Simulation summary

Q: What does BLYP give for wurtzite aluminum arsenide (P6<sub>3</sub>mc)?
A: The orientationally averaged effective hole mass (harmonic average) is 0.259 mₑ.

Task: estimate the r2SCAN+rVV10 result for Na4InBr5 (I4/m).
Answer: orientationally averaged effective hole mass (harmonic average) 0.502 mₑ

Q: What does r2SCAN+D3(BJ) give for YSiTe3 (P-31m)?
A: The orientationally averaged effective hole mass (harmonic average) is 0.411 mₑ.

Task: estimate the LDA result for Cs3TlGa2O6 (C2/m) (remark: doubtful).
Answer: orientationally averaged effective hole mass (harmonic average) 0.744 mₑ